First-principles data

[MACE-MPA-0 (machine-learned potential)] BaCaPH (#186): G_VRH = 20.44 GPa, VRH Young's modulus = 51.98 GPa, stiffness matrix element C11 = 70.02 GPa, stiffness matrix element C12 = 33.25 GPa, stiffness matrix element C13 = 25.55 GPa, stiffness matrix element C33 = 44.38 GPa
[SevenNet-0 (machine-learned potential)] Mn3HgS2Se2 (#160): G_VRH = 12.54 GPa, VRH Young's modulus = 34.84 GPa, stiffness matrix element C11 = 71.48 GPa, stiffness matrix element C12 = 43.63 GPa, stiffness matrix element C13 = 40.03 GPa, stiffness matrix element C33 = 79.96 GPa
[MACE-MPA-0 (machine-learned potential)] Fe6Si (#166): G_VRH = 84.50 GPa, VRH Young's modulus = 219.9 GPa, stiffness matrix element C11 = 325.8 GPa, stiffness matrix element C12 = 132.9 GPa, stiffness matrix element C13 = 100.1 GPa, stiffness matrix element C33 = 340.8 GPa
[EAM (force field)] Ni3Pd (I4/mmm): G_VRH = 61.12 GPa, VRH Young's modulus = 162.3 GPa, stiffness matrix element C11 = 201.5 GPa, stiffness matrix element C12 = 136.1 GPa, stiffness matrix element C13 = 133.7 GPa, stiffness matrix element C33 = 204.4 GPa
[DFT (r2SCAN)] KHCl2 (#166), constrained to the KHBr2 lattice: G_VRH = 3.01 GPa, VRH Young's modulus = 7.19 GPa, stiffness matrix element C11 = 6.78 GPa, stiffness matrix element C12 = 1.55 GPa, stiffness matrix element C13 = 1.36 GPa
[PET-OMat-S (machine-learned potential)] Sc2Co3Sn2 (#160): G_VRH = 60.02 GPa, VRH Young's modulus = 153.8 GPa, stiffness matrix element C11 = 197.2 GPa, stiffness matrix element C12 = 82.26 GPa, stiffness matrix element C13 = 78.12 GPa, stiffness matrix element C33 = 181.5 GPa
[PET-OMat-S (machine-learned potential)] CaPuO4 (#166): G_VRH = 47.63 GPa, VRH Young's modulus = 127.1 GPa, stiffness matrix element C11 = 182.1 GPa, stiffness matrix element C12 = 121.3 GPa, stiffness matrix element C13 = 85.40 GPa, stiffness matrix element C33 = 200.1 GPa
[DFT-PBEsol] NaGaAs (#12): G_VRH = 15.63 GPa, VRH Young's modulus = 40.95 GPa, Poisson's ratio from the Hill-averaged bulk and shear moduli = 0.309, longitudinal sound velocity v_l (polycrystalline) = 3.749 km s⁻¹, S-wave velocity of the polycrystalline material = 1.969 km s⁻¹, Θ_D (elastic) = 230.5 K
[MACE-MPA-0 (machine-learned potential)] Ni3AgSb2Bi (#8): G_VRH = 28.06 GPa, VRH Young's modulus = 75.67 GPa, Poisson's ratio from the Hill-averaged bulk and shear moduli = 0.349, longitudinal sound velocity v_l (polycrystalline) = 3.597 km s⁻¹, S-wave velocity of the polycrystalline material = 1.734 km s⁻¹, Θ_D (elastic) = 218.6 K
[DFT (r2SCAN)] aluminum oxide (#194): G_VRH = 120.6 GPa, VRH Young's modulus = 309.5 GPa, stiffness matrix element C11 = 401.8 GPa, stiffness matrix element C12 = 245.2 GPa, stiffness matrix element C13 = 109.7 GPa; vs experiment: Al2O3 (phase not stated): shear modulus = 163.4 GPa, Young's modulus = 380 GPa (fiber)
[PET-MAD-S 1.6 (machine-learned potential)] silver aluminium sulfide (#84): G_VRH = 6.17 GPa, VRH Young's modulus = 15.34 GPa, stiffness matrix element C11 = 17.10 GPa, stiffness matrix element C12 = -0.35 GPa, stiffness matrix element C13 = 3.93 GPa, stiffness matrix element C33 = 57.37 GPa
[bond-order (force field)] Cd3Zn2Te5 (#8): G_VRH = 19.48 GPa, VRH Young's modulus = 50.82 GPa, Poisson's ratio from the Hill-averaged bulk and shear moduli = 0.305, longitudinal sound velocity v_l (polycrystalline) = 3.433 km s⁻¹, S-wave velocity of the polycrystalline material = 1.819 km s⁻¹, Θ_D (elastic) = 192.3 K
[PET-OMat-S (machine-learned potential)] UCo4Pb (#216): G_VRH = 39.08 GPa, VRH Young's modulus = 107.4 GPa, stiffness matrix element C11 = 172.5 GPa, stiffness matrix element C12 = 126.0 GPa, stiffness matrix element C44 = 55.34 GPa, Poisson's ratio from the Hill-averaged bulk and shear moduli = 0.373
[MACE-MPA-0 (machine-learned potential)] Y3Ni2Zn3 (#189): G_VRH = 26.70 GPa, VRH Young's modulus = 70.93 GPa, stiffness matrix element C11 = 96.32 GPa, stiffness matrix element C12 = 55.20 GPa, stiffness matrix element C13 = 55.59 GPa, stiffness matrix element C33 = 93.50 GPa
[PET-OMat-S (machine-learned potential)] FePt2Ga (#139): G_VRH = 49.91 GPa, VRH Young's modulus = 135.1 GPa, stiffness matrix element C11 = 195.0 GPa, stiffness matrix element C12 = 151.9 GPa, stiffness matrix element C13 = 115.6 GPa, stiffness matrix element C33 = 229.1 GPa
[MACE-MPA-0 (machine-learned potential)] Co2Ni2Cu (R3m): G_VRH = 89.39 GPa, VRH Young's modulus = 231.4 GPa, stiffness matrix element C11 = 339.6 GPa, stiffness matrix element C12 = 133.9 GPa, stiffness matrix element C13 = 97.43 GPa, stiffness matrix element C33 = 353.1 GPa
[MACE-MPA-0 (machine-learned potential)] CaGe4O9 (C2): G_VRH = 49.00 GPa, VRH Young's modulus = 128.3 GPa, Poisson's ratio from the Hill-averaged bulk and shear moduli = 0.309, longitudinal sound velocity v_l (polycrystalline) = 6.292 km s⁻¹, S-wave velocity of the polycrystalline material = 3.310 km s⁻¹, Θ_D (elastic) = 473.7 K
[SevenNet-0+D3(BJ) (machine-learned potential)] Cu2Ga2SiGeSe8 (#5): G_VRH = 18.19 GPa, VRH Young's modulus = 47.49 GPa, Poisson's ratio from the Hill-averaged bulk and shear moduli = 0.305, longitudinal sound velocity v_l (polycrystalline) = 3.533 km s⁻¹, S-wave velocity of the polycrystalline material = 1.871 km s⁻¹, Θ_D (elastic) = 219.6 K
[DFT (r2SCAN)] MgAg2SiSe4 (#121): G_VRH = 15.11 GPa, VRH Young's modulus = 41.49 GPa, stiffness matrix element C11 = 67.53 GPa, stiffness matrix element C12 = 48.47 GPa, stiffness matrix element C13 = 46.88 GPa
[EAM (force field)] Ag9Au (#47): G_VRH = 31.25 GPa, VRH Young's modulus = 85.41 GPa, Poisson's ratio from the Hill-averaged bulk and shear moduli = 0.366, longitudinal sound velocity v_l (polycrystalline) = 3.606 km s⁻¹, S-wave velocity of the polycrystalline material = 1.656 km s⁻¹, Θ_D (elastic) = 216.0 K
[PET-MAD-S 1.6 (machine-learned potential)] VWSiC3 (P3m1): G_VRH = 86.87 GPa, VRH Young's modulus = 230.9 GPa, stiffness matrix element C11 = 336.4 GPa, stiffness matrix element C12 = 132.7 GPa, stiffness matrix element C13 = 166.7 GPa, stiffness matrix element C33 = 454.8 GPa
[PET-MAD-S 1.6 (machine-learned potential)] In2AlBSb4 (Amm2): G_VRH = 26.85 GPa, VRH Young's modulus = 68.79 GPa, Poisson's ratio from the Hill-averaged bulk and shear moduli = 0.281, empirically estimated Vickers hardness = 4.054 GPa, longitudinal sound velocity v_l (polycrystalline) = 4.026 km s⁻¹, S-wave velocity of the polycrystalline material = 2.221 km s⁻¹
[PET-MAD-S 1.6+D3(BJ) (machine-learned potential)] ZrTeFI (#1): G_VRH = 19.48 GPa, VRH Young's modulus = 49.53 GPa, maximum zone-centre vibrational frequency of the computational cell = 383.2 1/cm, total energy minus that of the R3m configuration in which 40% of pairs are unlike = 13.94 meV/atom, Poisson's ratio from the Hill-averaged bulk and shear moduli = 0.271
[PET-OMAD-S (machine-learned potential)] InGa3Al3As7 (#160), constrained to the InGa3Al3P7 lattice: G_VRH = 32.51 GPa, VRH Young's modulus = 88.50 GPa, stiffness matrix element C11 = 156.8 GPa, stiffness matrix element C12 = 84.17 GPa, stiffness matrix element C13 = 74.88 GPa, stiffness matrix element C33 = 173.6 GPa